DFT results

Compound	System	Method	Mean B–O distance (defect B to 3 O neighbours) [Å]
low quartz (silicon dioxide)	Mg replacing Si adjacent to B replacing Si (Mg$_{Si}$–B$_{Si}$), charge state -1, C1 symmetry	RPBE at r2SCAN's lattice	1.373